Computed values

Calculations on Rb3TaS4 (Pnma, no. 62) with r²SCAN+rVV10 yield a me* along a of 1.8 m_0, an electron effective mass along [001] of 2.7 m_0 and an electron effective mass along b of 3.5 m_0. With r²SCAN, we obtain for Y2CuGe2O8 (Cm, no. 8) an E_above_hull of 9 meV atom⁻¹, a cohesive energy of 5.80 eV per atom and a mass per unit volume of 5.52 g cm⁻³. Calculations on bcc Cr with r²SCAN yield a formation enthalpy of 0.00 eV per atom. Calculations on Y4ZnN3 (P63/mmc, no. 194) with r²SCAN yield a position of the reflectivity dip of 610 nm and a reflectance at the dip of 21 %. Calculations on La5Sn3Cl (P63/mcm) with r²SCAN yield an average imaginary part of the interband relative permittivity (800–2500 nm) of 19. With r²SCAN+rVV10, we obtain for TlAuThTe3 (Cmcm) a main component Vzz of the EFG tensor at Tl of -3.57 ×10²¹ V/m², an EFG asymmetry parameter η at the Tl site of 0.14, a main component Vzz of the EFG tensor at Th of 9.06 ×10²¹ V/m², an EFG asymmetry parameter η at the Th site of 0.72, a magnitude of CQ(Th) of 682 MHz and a max. NQR freq. (Th) of 189 MHz. With r²SCAN+rVV10, we obtain for Tl2ReO2F4 (C2/m, no. 12) an energy separation to the next valence band of the same spin of 0.80 eV. With r²SCAN, we obtain for Pr5Sn3 (I4/mcm) an occupation n_5d per Pr atom of 2.1, a barycentre of the filled part of the Pr 5d band referenced to the Fermi energy of -1.48 eV, an occupation n_5s per Sn atom of 1.4, a barycentre of the filled part of the Sn 5s band referenced to the Fermi energy of -7.12 eV, an occupation n_5p per Sn atom of 3.0 and a barycentre of the filled part of the Sn 5p band referenced to the Fermi energy of -1.81 eV. With r²SCAN, we obtain for TaNbMnFe (F-43m, no. 216) a volume of 14.3 Å3/atom. With r²SCAN, we obtain for Nb5Rh4Pt (P4/mmm, no. 123) a R(450 nm) of 60 %, a R(550 nm) of 64 %, a R(633 nm) of 63 % and a R(650 nm) of 62 %. With r²SCAN, we obtain for GdIrH3 (Cmcm, no. 63) a magnetic moment of 1.41 μB per atom. Calculations on Bi2Po2Se (R-3m) with r²SCAN+rVV10 yield an effective mass of electrons in the (001) plane of 0.063 m_0 and an electron effective mass along [001] of 0.062 m_0. With r²SCAN, we obtain for BaBO2(OH) (P21/c, no. 14) a formation enthalpy of -2.52 eV per atom. Calculations on CuMgRhO4 (Imma, no. 74) with r²SCAN yield a mean-field ordering temperature of 288 K, a Weiss constant θ of 196 K and a spin-wave bandwidth of 367 meV. With HSE, we obtain for Sr2LaTaN4 (Pmn21, no. 31) a theoretical minimum direct band gap of 2.80 eV, a theoretical electronic band gap Eg with SOC included of 2.77 eV and a theoretical min. direct gap (incl. SOC) of 2.80 eV. Calculations on Na3NbO4 (C2/m, no. 12) with r²SCAN yield a pressure coefficient of the band gap dE_g/dP of 24.0 meV/GPa, a theoretical ∂Eg/∂(ln V) of -1.79 eV, a theoretical rate of change of the minimum vertical gap with the natural logarithm of volume of -1.81 eV and a bulk modulus of 74.8 GPa. With r²SCAN+rVV10, we obtain for C14H28CoN2O16P4 (P-1) an energy separation to the next valence band of the same spin of 0.06 eV and an energy offset to the valence-band maximum of the other spin channel of 1.05 eV. With r²SCAN+SOC, we obtain for K2CaCuBr5 (Cmc21, no. 36) a VB spin splitting of 19 meV, a k-linear spin-splitting coefficient of the valence band of 0.25 eV Å and a SOC-induced conduction-band spin splitting of 0.00 meV. Calculations on Gd2CoSn4 (Amm2, no. 38) with r²SCAN yield a magnetic moment of 0.00 μB per atom. With r²SCAN, we obtain for La2Ir3PtGa4 (P-4m2, no. 115) a closest Ir–Ga contact distance of 2.51 angstrom, a closest Pt–Ga contact distance of 2.52 angstrom and a closest La–Ir contact distance of 3.26 angstrom. With r²SCAN+rVV10, we obtain for Cs3ScNp2Te6 (C2/m, no. 12) a Np-site μ_spin magnitude (incl. SOC) of 3.70 Bohr magnetons and a total spin mag. moment incl. SO coupling of 7.75 μB per formula unit. With r²SCAN shifted to the HSE06 gap, we obtain for MgSiTeO6 (P-31c, no. 163) a direct absorption onset at α = 1 μm⁻¹ of 5.46 eV, a theoretical blueshift of the absorption onset from the bandgap of 0.25 eV, a direct absorption onset at α = 10 μm⁻¹ of 6.00 eV, an α at 589 nm (direct transitions only) of 0.00 per μm and a η_max of an ideal 0.5 μm thick solar cell (direct transitions only) of 0.0 %. Calculations on Li5Ni3Mn2O10 (P-1, no. 2) with r²SCAN+U yield a Weiss constant θ of 91 K. Calculations on Y(OH)2Br (P21/m, no. 11) with r²SCAN+rVV10 yield an electron effective mass along an axis tilted 8 degrees from [101] of 0.79 m_0, an electron effective mass along b of 1.2 m_0 and an electron effective mass along an axis tilted 14 degrees from [10−1] of 2.5 m_0.